Simulation summary

PtCu2Al (space group R-3m, No. 166) was studied in DFT (PBEsol), where its ab-plane ρ × λ equals 6.967 10⁻¹⁶ Ω m² and its c-axis resistivity scaling figure of merit (ρ_0λ) equals 18.85 10⁻¹⁶ Ω m².
Within DFT (PBEsol), LaCu2 (space group P6/mmm, No. 191) (at 1.5 GPa) is found to have an ab-plane ρ × λ of 9.383 10⁻¹⁶ Ω m² and a c-axis resistivity scaling figure of merit (ρ_0λ) of 15.49 10⁻¹⁶ Ω m².
TaW2 (space group I4/mmm, No. 139) was studied in DFT (PBEsol), where its ab-plane ρ × λ equals 9.241 10⁻¹⁶ Ω m² and its c-axis resistivity scaling figure of merit (ρ_0λ) equals 10.75 10⁻¹⁶ Ω m².
HfZrN2 (space group P4/mmm) (on the lattice of HfZrC2) was studied in DFT (PBE), where its ab-plane ρ × λ equals 6.964 10⁻¹⁶ Ω m² and its c-axis resistivity scaling figure of merit (ρ_0λ) equals 6.979 10⁻¹⁶ Ω m².
Within DFT (PBE), NbVN2 (space group P3m1, No. 156) is found to have an ab-plane ρ × λ of 15.33 10⁻¹⁶ Ω m² and a c-axis resistivity scaling figure of merit (ρ_0λ) of 15.81 10⁻¹⁶ Ω m².
Within DFT (PBEsol), TiAlRu2 (space group P4/mmm, No. 123) is found to have an ab-plane ρ × λ of 10.31 10⁻¹⁶ Ω m² and a c-axis resistivity scaling figure of merit (ρ_0λ) of 8.810 10⁻¹⁶ Ω m².
AgAl (space group P-6m2, No. 187) was studied in DFT (PBEsol), where its ab-plane ρ × λ equals 12.19 10⁻¹⁶ Ω m² and its c-axis resistivity scaling figure of merit (ρ_0λ) equals 11.85 10⁻¹⁶ Ω m².
Ti2N (space group P-3m1, No. 164) was studied in DFT (PBEsol), where its ab-plane ρ × λ equals 8.178 10⁻¹⁶ Ω m² and its c-axis resistivity scaling figure of merit (ρ_0λ) equals 6.892 10⁻¹⁶ Ω m².
Ba2N (space group R-3m) (at 2 GPa) was studied in DFT (PBE), where its ab-plane ρ × λ equals 22.39 10⁻¹⁶ Ω m² and its c-axis resistivity scaling figure of merit (ρ_0λ) equals 65.03 10⁻¹⁶ Ω m².
PtIrAl (space group P3m1, No. 156) was studied in DFT (PBE), where its ab-plane ρ × λ equals 7.654 10⁻¹⁶ Ω m² and its c-axis resistivity scaling figure of merit (ρ_0λ) equals 35.60 10⁻¹⁶ Ω m².
Within DFT (PBEsol), RhTe (space group P6_3/mmc, No. 194) is found to have an ab-plane ρ × λ of 11.52 10⁻¹⁶ Ω m² and a c-axis resistivity scaling figure of merit (ρ_0λ) of 8.018 10⁻¹⁶ Ω m².
NiAgRu2 (space group P4mm) (on the lattice of NiAgCu2) was studied in DFT (PBE), where its ab-plane ρ × λ equals 4.837 10⁻¹⁶ Ω m² and its c-axis resistivity scaling figure of merit (ρ_0λ) equals 11.39 10⁻¹⁶ Ω m².
TiCoCuAl (space group P4mm, No. 99) was studied in DFT (PBE), where its ab-plane ρ × λ equals 9.884 10⁻¹⁶ Ω m² and its c-axis resistivity scaling figure of merit (ρ_0λ) equals 16.56 10⁻¹⁶ Ω m².
ZrTaC2 (space group R-3m, No. 166) was studied in DFT (PBEsol), where its ab-plane ρ × λ equals 10.76 10⁻¹⁶ Ω m² and its c-axis resistivity scaling figure of merit (ρ_0λ) equals 9.416 10⁻¹⁶ Ω m².
Within DFT (PBE), PtPd (space group R-3m, No. 166) is found to have an ab-plane ρ × λ of 4.183 10⁻¹⁶ Ω m² and a c-axis resistivity scaling figure of merit (ρ_0λ) of 4.670 10⁻¹⁶ Ω m².
Within DFT (PBEsol), TaSiC2 (space group P3m1, No. 156) is found to have an ab-plane ρ × λ of 14.58 10⁻¹⁶ Ω m² and a c-axis resistivity scaling figure of merit (ρ_0λ) of 11.63 10⁻¹⁶ Ω m².
TiWSi (space group P3m1, No. 156) was studied in DFT (PBEsol), where its ab-plane ρ × λ equals 29.70 10⁻¹⁶ Ω m² and its c-axis resistivity scaling figure of merit (ρ_0λ) equals 36.80 10⁻¹⁶ Ω m².
Within DFT (PBE), hexagonal FeSe (space group P63/mmc) (remark: doubtful) is found to have an ab-plane ρ × λ of 11.59 10⁻¹⁶ Ω m².
Within DFT (PBEsol), sudburyite (PdSb) (space group P6_3/mmc, No. 194) (at 2 GPa) is found to have an ab-plane ρ × λ of 10.18 10⁻¹⁶ Ω m² and a c-axis resistivity scaling figure of merit (ρ_0λ) of 10.20 10⁻¹⁶ Ω m².
NbAs (space group P6_3/mmc, No. 194) was studied in DFT (PBE), where its ab-plane ρ × λ equals 25.49 10⁻¹⁶ Ω m² and its c-axis resistivity scaling figure of merit (ρ_0λ) equals 23.74 10⁻¹⁶ Ω m².
Within PBE+D4, In (space group I4/mmm, No. 139) is found to have an ab-plane ρ × λ of 6.852 10⁻¹⁶ Ω m² and a c-axis resistivity scaling figure of merit (ρ_0λ) of 7.648 10⁻¹⁶ Ω m².
Within DFT (PBE), PdTe2 (space group P-3m1) is found to have an ab-plane ρ × λ of 13.02 10⁻¹⁶ Ω m² and a c-axis resistivity scaling figure of merit (ρ_0λ) of 15.71 10⁻¹⁶ Ω m².
Within DFT (PBEsol), NbW2 (space group P-3m1) is found to have an ab-plane ρ × λ of 7.815 10⁻¹⁶ Ω m² and a c-axis resistivity scaling figure of merit (ρ_0λ) of 8.105 10⁻¹⁶ Ω m².
TiAg (space group P4/nmm, No. 129) (on the lattice of TiCu) was studied in DFT (PBEsol), where its ab-plane ρ × λ equals 9.905 10⁻¹⁶ Ω m² and its c-axis resistivity scaling figure of merit (ρ_0λ) equals 17.17 10⁻¹⁶ Ω m².